First-principles data

compound & method & work of interfacial separation [J/m^2] & shortest film–substrate distance [angstrom] & interface dipole potential [eV] \\
\hline
MgAl2O4(110)/tetragonal BaTiO3(110) junction & r2SCAN+rVV10 & 2.73 & 1.83 & 0.524 \\